First-principles data

surface reaction NH3* + Cl* → NH2* + HCl* on an Al/Cu-terminated η2-CuAl(001) slab in the b < c < a axis setting
functional: rev-vdW-DF2
N-H distance in the transition state (breaking bond): 2.01 Å
H-Cl distance in the transition state (forming bond): 1.33 Å
magnitude of the transition state's imaginary frequency (rigid slab): 135 cm-1
net Bader charge on the adsorbate in the transition state: -0.88 e
zero-point correction to the forward barrier: -0.14 eV

the reaction CH2CNH* → CH2CN* + H* on Al/Ru-terminated RuAl(110)
functional: rev-vdW-DF2
N-H distance in the transition state (breaking bond): 1.47 Å
magnitude of the transition state's imaginary frequency (rigid slab): 1188 cm-1
net Bader charge on the adsorbate in the transition state: -1.03 e
zero-point correction to the forward barrier: -0.19 eV